Relaxed structures from a DFT study of the reaction SiH3CH3* → SiH2CH3* + H* on Si-terminated Mo3Si(110) precovered with 8.9 Cl per nm²

They can include metastable forms and reference structures, such as a clean host or a free molecule. Learned potentials proposed many of the starting structures, and made any amorphous part.

A slab (Cl12Mo48Si24), relaxed in rev-vdW-DF2 with the first 32 atoms held:
84
Lattice="11.9807 0 0 -3.9936 11.2955 0 0 0 25" pbc="T T F"
Si 5.99 0 6
Si 9.984 1.412 6
Si 1.997 2.824 6
Si 5.99 4.236 6
Si -1.997 5.648 6
Si 1.997 7.06 6
Si 5.99 8.472 6
Si -1.997 9.884 6
Mo 0.499 0.706 6.865
Mo 3.494 0.706 6.865
Mo -0.499 3.53 6.865
Mo 8.486 3.53 6.865
Mo 4.493 6.354 6.865
Mo 7.488 6.354 6.865
Mo 0.499 9.178 6.865
Mo 3.494 9.178 6.865
Mo 7.987 0.706 7.729
Mo 5.99 2.118 7.729
Mo 3.994 3.53 7.729
Mo 1.997 4.942 7.729
Mo 0 6.354 7.729
Mo -1.997 7.766 7.729
Mo 7.987 9.178 7.729
Mo 5.99 10.589 7.729
Mo 1.498 2.118 8.594
Mo 10.483 2.118 8.594
Mo 6.489 4.942 8.594
Mo 9.485 4.942 8.594
Mo 2.496 7.766 8.594
Mo 5.491 7.766 8.594
Mo -1.498 10.589 8.594
Mo 1.498 10.589 8.594
Si 11.963 0.002 9.413
Si 7.998 2.816 9.421
Si 0.03 4.208 9.415
Si 3.968 5.622 9.419
Si 7.978 7.083 9.438
Si -0.011 8.453 9.428
Si 4.013 9.894 9.416
Si 3.989 1.423 9.473
Mo 6.543 0.794 10.333
Mo 1.447 6.258 10.326
Mo -1.474 6.407 10.31
Mo -2.532 9.123 10.325
Mo 9.429 0.607 10.399
Mo 5.437 3.463 10.354
Mo 6.54 9.283 10.37
Mo 2.583 3.577 10.462
Mo 1.987 0.664 11.124
Mo -0.028 2.084 11.102
Mo 9.967 3.55 11.098
Mo 7.993 4.937 11.105
Mo 5.987 6.318 11.075
Mo 3.999 7.752 11.114
Mo 2 9.154 11.064
Mo -0.027 10.576 11.115
Mo 0.266 4.788 12.008
Mo 8.468 7.66 12.036
Mo -0.467 7.844 12.02
Mo 7.525 2.275 12.074
Mo 4.522 2.023 12.175
Mo 3.684 5.203 12.175
Mo 4.344 10.306 12.177
Mo 7.682 10.837 12.17
Si 1.99 7.091 12.643
Si 5.997 8.387 12.647
Si 1.972 11.148 12.586
Si 9.998 1.513 12.723
Si 1.79 2.821 12.744
Si 6.074 4.352 12.815
Si -1.928 9.831 12.842
Si -2.014 5.717 12.86
Cl 6.125 1.357 14.184
Cl 3.047 2.028 14.309
Cl 0.582 3.98 14.339
Cl 0.97 7.652 14.421
Cl 7.099 7.79 14.373
Cl 3.536 5.385 14.517
Cl 4.301 10.202 14.536
Cl 7.606 10.991 14.492
Cl 9.486 2.114 14.658
Cl 6.571 4.418 14.856
Cl 9.78 5.605 14.949
Cl -1.387 9.987 14.877
